Calculated properties

Formula & Space group & System & Functional & Mean density of states in a window of roughly ±0.4 eV centred on E_F [states/eV per atom] \\
\hline
HfCo2Si2 & No. 139 & copper-for-cobalt substitution, sublattice concentration 1/10 & DFT-r2SCAN & 0.519 \\